Computed values

| compound | symmetry | theory | B0 [GPa] | experiment |
|---|---|---|---|---|
| bct Sn | I4/mmm | PBEsol | 56 | bulk modulus 56.65 GPa (body-centered tetragonal, high-pressure phase, extrapolated to zero pressure, diamond anvil XRD) |